First-principles data

In displaced from its lattice site in AlAs was studied in GGA-PBEsol, where its formation energy E_f of the Frenkel pair equals 5.17 eV and its defect-pair relaxation volume V_rel equals -4.82 Å³.